Simulation summary

r2SCAN+rVV10 predicts that GeTa2O6 (Cc, #9) has a calculated E_gap of 2.7 eV. HSE06 hybrid DFT predicts that Cd6Si2As5I5 (C2, #5) has a calculated E_gap of 1.8 eV.